Computed values

Calculations on the reaction H(g) + F* → HF(g) (abstraction by a radical) at a surface C atom on otherwise H-covered 4H-SiC(000-1) (a neighbouring C bears H, 0.98 nm² cell) with rev-vdW-DF2//r2SCAN+rVV10 (remark: r2SCAN+rVV10 missed its lab check on barriers) yield an activation barrier (from the adsorbed state) of 0.36 eV, a transition-state energy (relative to the separated reactants) of 0.27 eV, a reverse barrier (from the adsorbed products) of 2.34 eV and an overall barrier (largest rise from any state to a later one, desorption included) of 0.48 eV.
With PBEsol, we obtain for F on O's site in a stack of amorphous ZrO₂ between TiN(001) electrodes with 5.2 more O per nm² (at interface 1, 1.9 Å away from the last atomic plane of the electrode, bonded to 1×Ti and 2×Zr, 8.6×10¹³ cm⁻²) (remark: one site in one model) a number of Bader electrons that the electrode gains from the defect of 0.31 and a Bader charge of the F atom of -0.78 e.
With PBE0-D3(BJ) on r2SCAN+rVV10 geometries, we obtain for the reaction Si-Si + HF → Si-F + H-Si of one molecule with one Si-Si bond in hydrogenated a-Si containing 10 atomic percent hydrogen (represented by H₁₂Si₁₀₈) (one 2.49 Å Si–Si′ bond selected for low TS energy, attacked Si with 4 Si nearest neighbors, leaving Si′ with 4, ∠Si–Si′–Si = 82°, 111°, 132° from this bond) (remark: a learned potential made the glass) a theoretical gap of the cell at Γ (before the molecule comes) of 2.44 eV, a theoretical gap of the cell at Γ (with the molecule beside it, before it reacts) of 2.39 eV and a theoretical gap of the cell at Γ (in the product) of 2.40 eV.
With r2SCAN+rVV10, we obtain for the etch step (*Ge)3GeCl + MeOH(g) → (*Ge)3Ge(OCH3) + HCl(g) (MeOH replacing Cl) on Ge(111) surface with each topmost Ge atom bonded to one Cl atom (cell area 1.25 nm²) (remark: its k-points omit Γ, so the gap may be too wide) a lowest unoccupied level of the slab (after the step, with any gaseous product gone, relative to vacuum) of -4.67 eV.
With r2SCAN+rVV10//rev-vdW-DF2, we obtain for BF_ads on molybdenum (110) (remark: the same calculation in rev-vdW-DF2 missed its lab check) a formation energy (against BH3(g), HF(g) and H2(g)) of -2.74 eV.
Calculations on Si–O bond cleavage in the silicon oxynitride cluster model Si(NH₂)(OH)₂-OSiH₃ by H₃PO₄ in aqueous solution (extra explicit waters: 3, etchant: 1 M, mechanism: associative) with B3LYP-D4/C-PCM (remark: this method missed its lab check; probably overstates the barrier, as another protonated group would leave first) yield a Gibbs energy rise at 25 °C (between the two points that set ωB97M-V's barrier) of 52.9 kJ/mol.
With HSE06-D3(BJ)//r2SCAN+rVV10, we obtain for the reaction EtOH → OEt* + H* (by O-H scission; EtOH = ethanol) on hydroxylated m-ZrO₂(1̄11) with 4.5 × 10¹⁴ bridging OH/cm² (surface cell area 1.33 nm²) (remark: not checked against measurements) a reaction energy (from the separated reactants to the adsorbed products) of -1.17 eV.
With rev-vdW-DF2//r2SCAN+rVV10, we obtain for the reaction RuO4 → RuO4* (between the inhibitors) at a full inhibitor layer of ethanethiol (bound by EtSH → C2H5S* + ½ H2; 6.3 per nm²) on bare Ru(0001) surface (surface cell area 1.57 nm²) (remark: not checked against measurements; the adsorbed precursor is ionized, so this holds only at about one per cell; the inhibitors move aside, over an unknown barrier; the top may be a constrained point on the way into the layer) an activation barrier (from the adsorbed state) of 1.07 eV.
With r²SCAN, we obtain for the point defect As_{Si} in β-N₄Si₃ (spin state with total moment 1 μB for defect charge 0 and 0 μB for defect charge -1, metastable form of the defect at charge -1) (remark: one charge is never the lowest (negative U); one vibration describes it poorly; such barriers missed their lab check, and real ones can be far lower) a classical capture barrier from the configuration-coordinate curves (electron capture at charge 0) of 0.61 eV, a Marcus capture barrier (electron capture at charge 0) of 0.16 eV, a classical capture barrier from the configuration-coordinate curves (hole capture at charge -1) of 0.85 eV and a Marcus capture barrier (hole capture at charge -1) of 0.52 eV.
With RPBE//rev-vdW-DF2, we obtain for CH₂N_ads on iridium (111) (remark: the same calculation in rev-vdW-DF2 missed its lab check) a formation energy (against CH4(g), NH3(g) and H2(g)) of 1.89 eV.
Calculations on the reaction HfI4* → Hf vacancy + HfI4(g) at a top Hf atom (originally bonded to 6 F) on amorphous HfF₄ (1.39 nm² supercell) with RPBE//r2SCAN+rVV10 (remark: not checked against measurements; a state may be metastable; one site of one small amorphous model) yield a desorption energy of the etch product of -1.09 eV.
With HSE06 on r2SCAN+rVV10 geometries, we obtain for t-HfO₂:Mg (P42/nmc) with 3.12% Mg on the cation sublattice and 1.56% charge-compensating V_O on the O sublattice (in-plane cell vectors of the polar phase's (001) plane scaled by 0% biaxial strain, own orientation of lowest energy, one special quasi-random Hf₃₁MgO₆₃ cell) (remark: the same calculation in r2SCAN+rVV10 missed its lab check; the tetragonal cell is distorted, and is tetragonal only on average) an energy relative to the polar Pca21 film of 56.3 meV per formula unit.
With ωB97M-V//ωB97X-D3(BJ), we obtain for O atom loss from gas-phase IrO₄⁻ to give IrO₃⁻ (remark: not checked against measurements; unsure, as CCSD(T) disagrees) a dissociation energy at 0 K of 2.30 eV.
Calculations on the reaction NbH2Cp2* → NbHCp2* + H* on Si-terminated NbSi2(10-12) with harmonic transition-state theory on r2SCAN+rVV10//rev-vdW-DF2 (remark: the same calculation in rev-vdW-DF2 missed its lab check on barriers) yield a log10 of the forward rate constant in s⁻¹ (200 °C) of 8.5, a log10 of the forward rate constant in s⁻¹ (300 °C) of 9.4, a log10 of the forward rate constant in s⁻¹ (400 °C) of 10.0 and a log10 of the backward rate constant in s⁻¹ (300 °C, per site at unit coverages) of 9.0.
With PBE0-D3(BJ)//ωB97X-D3(BJ), we obtain for the gas-phase dissociative electron attachment e⁻ + Zr(OMe)3(SMe) → Zr(OMe)2(SMe)⁻ + OCH3 (remark: not checked against measurements) a thermochemical threshold energy at 0 K of 4.40 eV.
With transition-state theory on rev-vdW-DF2//r2SCAN+rVV10, we obtain for the reaction O-H* + HfCp(OMe)3 → O-Hf(OMe)3* + CpH (HfCp(OMe)3 = (cyclopentadienyl)trimethoxohafnium) on Co native oxide surface model: wurtzite CoO(0001), 5.7 OH/nm², all bridging (in-plane cell area 1.40 nm², pressure of the gas 10 Pa) (remark: this method missed its lab check on sticking probabilities; includes a rearrangement of the surface; other bonds change too; this method nearly closes the oxide's gap; with estimated vibrations) a log10 of the net rate per site in s⁻¹, ignoring competing reactions (150 °C) of 4.1, a log10 of the net rate per site in s⁻¹, ignoring competing reactions (250 °C) of 4.1, a log10 of the net rate per site in s⁻¹, ignoring competing reactions (350 °C) of 4.0 and a log10 of the net rate per site in s⁻¹, ignoring competing reactions (450 °C) of 3.3.